Computed values

TaVW2 [Fm-3m]; r2SCAN; ρ 15.89 g/cm^3; cohesive energy of the solid 7.18 eV atom⁻¹; DOS(E_F) 0.81 per eV per atom
Cu2TcO4Cl3 [C2]; r2SCAN; ρ 3.03 g/cm^3; formation energy with respect to competing phases 72 meV per atom; cohesive energy of the solid 3.93 eV atom⁻¹
Br3 Cs1 Mg1 [P6_3/mmc]; r²SCAN+rVV10; ρ 4.14 g/cm^3; formation energy with respect to competing phases -39 meV per atom; cohesive energy of the solid 3.32 eV atom⁻¹
Be2 N3 P1 [Cmc2_1]; PBE; ρ 3.17 g/cm^3; formation energy with respect to competing phases -155 meV per atom; cohesive energy of the solid 5.44 eV atom⁻¹